Pb2CGe (space group P-4m2, No. 115) by SevenNet-l3i5 (machine-learned potential) -> formation enthalpy 0.96 eV per atom
Ti (space group P6/mmm) by GGA-PBE -> electronic density of states near the Fermi level (within about 0.2 eV) 0.919 states/eV per atom, average vF 2.458 10⁵ m/s
SnF4 (tin(IV) fluoride) (space group I4/mmm, No. 139), +1.6% biaxial strain in the (001) plane by SCAN -> average electron effective mass 0.57 m₀
TaReTe4 (space group P-6m2), at 4 GPa by r2SCAN meta-GGA -> calculated band gap 0.00 eV
Ga4PAs3 (space group R3m, No. 160), -1.5% uniaxial strain along [0001] by GGA-PBE -> unit-cell edge length a 4.032 Å, c-axis lattice parameter 38.80 Å, theoretical density 4.875 g/cm^3, mean NN distance 2.437 Å, shortest As–neighbor distance in the first coordination shell 2.462 Å, distance from arsenic to the furthest atom in its first coordination sphere 2.468 Å
Zr3HfO8 (space group P-4m2, No. 115) by HSE03 -> calculated band gap 5.48 eV
Na3LiS4 (space group P-3m1), +1.2% biaxial strain in the (0001) plane by DFT-LDA (remark: doubtful) -> hole eff. mass (directional harmonic avg.) 1.143 m₀
In2GaAlO6 (space group R3), +2.25% shear strain between [1-100] and [0001] by GGA-PBE -> calculated band gap 1.95 eV